## oxygen vacancy near the interface between Al₂O₃ and Ga-terminated GaAs(001), 4.7 Å into the amorphous Al2O3 from interface 2, the lower cation-terminated (001) face of GaAs against Al2O3, at a site bonded to 4 Al
HSE06 results
remark: one site in one model; this method missed its lab check
one third of the trace of the 27Al hyperfine tensor A, atom with the most spin, charge state +1: 204.5 MHz